Simulation summary

With r2SCAN meta-GGA, we obtain for an O atom (bonded to 2 Ga and 2 Zn; 2.88 Å from the defect) at interstitial H (charge -1; as a hydroxyl; nearest metals Ga at 2.2 Å, Ga at 2.2 Å, Zn at 2.4 Å, Ga at 2.9 Å and Ga at 3.1 Å) in a-GaZnO (Ga:Zn = 2:1) (remark: not checked against measurements; a learned potential made the glass; metals trap two of the electrons; without the cell's charged background, about 0.2 eV higher per unit of positive charge; with the core hole its sign may differ) an initial-state contribution to the O 1s binding energy shift from the average over O atoms in the defect-free film of 0.10 eV and an initial-state chemical shift of the O 1s XPS binding energy from the same atom's defect-free value of 0.18 eV.